Calculated properties

## LiLuMo3O8 in P63mc, (10-10) surface
r2SCAN meta-GGA results
workfunction: 4.53 eV

## HfTa2N in P4/nmm, (110) surface
r2SCAN meta-GGA results
workfunction: 4.03 eV

## MnNi2Ge3 in Pnma, (010) surface
r2SCAN meta-GGA results
workfunction: 4.79 eV

## (202̄1) NiAs-type SeTi surface
r²SCAN+D4 results
workfunction: 3.63 eV

## K4AgAu in I422, (332) surface
DFT (PBEsol) results
workfunction: 2.21 eV

## La2AlI3 in P-3m1, (0001) surface
r2SCAN meta-GGA results
workfunction: 3.58 eV

## Sc12Ti5N18 in P-1, (101) surface
r2SCAN meta-GGA results
workfunction: 2.82 eV

## TmFe4Si2 in Pnnm, (211) surface
r2SCAN meta-GGA results
workfunction: 4.08 eV

## (331) SbTe surface in Fm3̄m
r²SCAN+rVV10 results
workfunction: 4.52 eV

## strontium calcium indium arsenide SrCaIn₄As₄ in P3̄m1, (101̄0) surface plane
r2SCAN meta-GGA results
workfunction: 3.45 eV

## lithium silver fluoride Li₃Ag₂F₄ in P3̄m1, (011̄6) surface plane
r2SCAN meta-GGA results
workfunction: 4.90 eV

## Sr-Al compound SrAl₃ in Cmcm, (001) surface plane
r2SCAN meta-GGA results
workfunction: 3.58 eV

## Pd-In-Ga compound Pd₂In₂Ga in P3̄m1, (0001) surface plane
r2SCAN meta-GGA results
workfunction: 4.06 eV

## YRhSi2 in Cmcm, (001) surface
r²SCAN+rVV10 results
workfunction: 4.18 eV

## Cr3Re2C4 in R3m, (0001) surface, no spin
DFT (PBEsol) results
workfunction: 4.61 eV

## Fe2CoRu in Fm-3m, (110) surface
r2SCAN meta-GGA results
workfunction: 4.73 eV

## Th-Re-Co compound ThReCo in Imma, (301) surface plane
r2SCAN meta-GGA results
workfunction: 3.35 eV

## Sr14Ge11N6 in Pmmn, (010) surface
r²SCAN+rVV10 results
workfunction: 3.15 eV

## titanium niobium telluride Ti₅NbTe₂ in P4̄m2, (001) surface plane
r²SCAN+rVV10 results
workfunction: 3.54 eV

## aluminum titanium nitride AlTiN₂ in R3̄m, (101̄4) surface plane
r2SCAN meta-GGA results
workfunction: 2.68 eV

## Ta-Mo compound TaMo₃ in Fm3̄m, (331) surface plane
r2SCAN meta-GGA results
workfunction: 4.27 eV

## (110) IrO₆RhTe surface in P4₂nm
r2SCAN meta-GGA results
workfunction: 5.94 eV

## TiVC2 in I41/amd, (100) surface
DFT (PBEsol) results
workfunction: 4.06 eV

## Rh-Sn compound RhSn in P6̄2m, (202̄1) surface plane
r2SCAN meta-GGA results
workfunction: 4.59 eV